{"formula": "Li3Mn2ReO6", "sg": "C2/m", "xc": "r2SCAN+U", "magnetization M [μ_B/atom]": 0.00}